Calculated properties

| Formula | Case | Functional | Remark | Lattice thermal conductivity at 200 K [W/(m K)] | Lattice thermal conductivity at 400 K [W/(m K)] | Lattice thermal conductivity at 600 K [W/(m K)] |
|---|---|---|---|---|---|---|
| rutile SnO2 | Er on Sn's site, charge -1, no free-carrier scattering, 1e20 defects/cm³, averaged over directions | PBEsol (partly with r2SCAN force constants) + T-matrix and Boltzmann transport | the same calculation in r2SCAN missed its lab check on dopants that give free carriers; the defect's scattering is probably a little low | 44.4 | 22.3 | 14.8 |